optB88-vdW//rev-vdW-DF2 predicts that the reaction Ru(dmbd)(CO)3* → Ru(CH3C(CH2)C(CH2)CH2)(CO)3* + H* on Ru(10-15) precovered with 5.9 NH per nm² (1.69 nm² cell, dmbd: 2,3-dimethylbutadiene) (remark: the same calculation in rev-vdW-DF2 missed its lab check on clean surfaces' barriers; the barrier may be far too high, as the path may not begin at the reactant's lowest pose; the layer rearranges into a higher form than its reference, and a lower one may exist; the search may have missed a lower arrangement of the layer; the clean surface was searched harder than the layer; further bonds break past the saddle) has an E_TS(covered) − E_TS(clean), both relative to the gas phase of 1.55 eV.

rev-vdW-DF2 gives the reaction Rh(C2H4)2(Cp)* + H* → Rh(C2H4)2* + CpH* on Rh(111) precovered with 12.7 H per nm² (1.57 nm² cell) (remark: this method missed its lab check on clean surfaces' barriers; the barrier may be too high, as the path starts above the reactants' lowest state; only an estimate, as no saddle converged; the clean surface's cell may differ in width; the clean surface's value is doubtful) an E_TS(covered) − E_TS(clean), both relative to the gas phase of 1.58 eV.

r²SCAN+rVV10//rev-vdW-DF2 predicts that MoO2F2* → MoOF2* + O* on Mo(110) precovered with 10.7 CO/nm² (slab area 1.12 × 10⁻¹⁴ cm² per cell) (remark: the same calculation in rev-vdW-DF2 missed its lab check on clean surfaces' barriers; the layer rearranges into a higher form than its reference, and a lower one may exist; the clean surface was searched harder than the layer) has an E_TS(covered) − E_TS(clean), both relative to the gas phase of 2.46 eV.

RPBE//rev-vdW-DF2 gives SiH2Cl2(ads) → SiHCl2(ads) + H(ads) on Mo3Si(110) (Si termination, Si precoverage 8.9 nm⁻²) (slab area 1.35 × 10⁻¹⁴ cm² per cell) (remark: it binds differently on the clean surface) an E_TS(covered) − E_TS(clean), both relative to the gas phase of 1.45 eV.